First-principles data

Si₄Ge₃C (#215) | WC | DOS near EF (about ±0.4 eV) 0.097 states/eV per atom